Compound	Symmetry	System	Method	Remark	Result
adsorbate-free Al (111) facet	-	C atom (in C4H10AlO; bonded to H, O and 2 C) of the adsorbed product of the step AlMe2(OiPr) → AlMe(OiPr)* + Me*, surface coverage 0.91 nm⁻²	r2SCAN ΔSCF on r2SCAN+rVV10 geometries	its lab check passed, but had no case like this; the product may have lower forms	BE(C 1s) relative to the Fermi edge with single-line experimental calibration 286.88 eV
amorphous GaZnO_x (Ga/Zn = 5/1)	-	Zn atom (bonded to 4 O; 3.07 Å from the defect) at interstitial H (charge +1; as a hydroxyl; nearest metals Ga at 2.3 Å, Ga at 2.5 Å, Zn at 2.6 Å, Ga at 2.6 Å and Zn at 3.1 Å)	r2SCAN	not checked against measurements; a learned potential made the glass; without the cell's charged background, about 0.2 eV higher per unit of positive charge; with the core hole its sign may differ	initial-state Zn 1s core-level shift (CLS) from the mean Zn binding energy in the defect-free film -0.19 eV; ΔE<sub>B</sub>(Zn 1s, initial state) with respect to the same site in the defect-free cell 0.15 eV
monoclinic (P21/c) HfO2 with Al on 6.25% of the cation sites and Mo on 3.12% of the cation sites	-	stress-free, one quasi-random Hf29Al2MoO64 cell	r2SCAN+rVV10	-	average Z*<sub>Born</sub>(Al) 3.46 e; average Z*<sub>Born</sub>(Hf) 5.14 e; average Z*<sub>Born</sub>(Mo) 6.15 e; average Z*<sub>Born</sub>(O) -2.53 e
amorphous SiO<sub>2</sub> surface with 4.1 OH groups per square nanometer	-	reaction O-H* + O-Y(MeCp)2* → (O)2Y(MeCp)* + MeCpH (later ligand exchange; following O-H* + Y(MeCp)3 → O-Y(MeCp)2* + MeCpH; the grafted Y is bonded to one O and one OH of the surface), periodic cell with a 1.45 nm² cross section	transition-state theory on RPBE//r2SCAN+rVV10	r2SCAN+rVV10 missed its lab check on barriers; one patch of a glass that a learned potential made; the products lie above the transition state; this method's largest rise lies between other states	decimal logarithm of the barrier-crossing rate constant in s⁻¹ from the initial state at 100 °C 3.0; decimal logarithm of the barrier-crossing rate constant in s⁻¹ from the initial state at 200 °C 4.9; decimal logarithm of the barrier-crossing rate constant in s⁻¹ from the initial state at 300 °C 6.2; decimal logarithm of the barrier-crossing rate constant in s⁻¹ from the initial state at 400 °C 7.1
Ga at the Σ9 (114)[1-10] symmetric tilt grain boundary in bcc Mo	-	substituting on the most compressed Mo site, one solute atom per 0.84 nm²	r2SCAN	this method missed its lab check	E<sub>seg</sub> vs. substitutional solute in bulk Mo (E<sub>seg</sub> < 0: segregation favored) -0.81 eV
ditungsten carbide (W<sub>2</sub>C)	P-31m	gold diffusion by exchange with a vacancy, occupying the W lattice site, associated with a missing W atom	r2SCAN	not checked against measurements; activation energies built on it missed their lab check	migration barrier E<sub>m</sub> (∥ [001]) 3.39 eV; upper-bound activation energy for migration in three dimensions 3.49 eV; energy of the highest solute–vacancy exchange transition state above the lowest-energy solute–vacancy pair 2.48 eV
chlorine-passivated (2×1) reconstruction of the germanium (001) surface, outside the reaction site	-	reaction AsH2C(CH3)3(g) → AsHC(CH3)3* + H* (dissociative adsorption) at the two atoms of one dimer (bare Ge and bare Ge), 2.56 nm² slab cell	HSE06-D3(BJ)//r2SCAN+rVV10	not checked against measurements	binding energy before reaction (negative if bound) -2.12 eV; overall reaction energy, from the separated reactants to the product -2.07 eV
interstitial Cl in amorphous InGaZnO4	-	-	HSE06 (relaxed in HSE06)	a learned potential made the glass; not checked against measurements; a lower hop is often missed; one hop doesn't show how mobile it is	site-to-site σ of the lowest single-hop barrier, Cl moving in charge state -1 0.67 eV